## K2CdBr2Cl2 (space group C2/m), -0.75% biaxial strain in the (001) plane
HSE results
theoretical E_g^dir: 4.752 eV
energy relative to the unstrained structure: 0.270 meV/atom
average in-plane normal stress (+ tensile, − compressive): -0.186 GPa

## rhombohedral Hg4SSeTe2 (space group R3m, no. 160)
MACE-MPA-0 (machine-learned potential) results
volume: 33.1 Å³ per atom

## trigonal Ta2ZrSi2C5 (space group P3m1, no. 156)
GGA-PBEsol results
E_form: 0.01 eV atom⁻¹

## tetragonal HfTiIr2Zn2Ga2 (space group P-4m2, no. 115)
HSE results
theoretical E_g^dir: 0.791 eV

## orthorhombic CsAuHgTe2 (space group Cmme, no. 67)
HSE results
theoretical E_g: 1.48 eV

## monoclinic La2HfZrN2O4 (space group C2, no. 5)
MGGAC results
average electron effective mass: 0.67 m0

## tetragonal Na2CdZrO4 (space group I-4, no. 82)
MACE-MPA-0 (machine-learned potential) results
volume: 16.8 Å³ per atom

## rhombohedral Sr2PtAl (space group R3m, no. 160), uniaxially strained by -1% along [11-20]
GGA-PBEsol results
minimum optical phonon frequency ω_min at the Γ point (imaginary modes negative): 68.95 cm-1